First-principles data

According to RPBE, Te substituting for Cu at the Σ9 (221)[1-10] symmetric tilt grain boundary in fcc Cu (Te at one atom per 0.39 nm² of GB, loading along the GB normal at 0 K, no Poisson relaxation, 80-site bicrystal cell, narrowest dimension 5.1 Å, GB separation 12 Å, strain from clean bicrystal length L$_0$, σ > 0 in tension) has a normal stress (at 13.5% strain) of 6.4 GPa, a normal stress (at 15% strain) of 6.9 GPa and a normal stress (at 18% strain) of 7.2 GPa.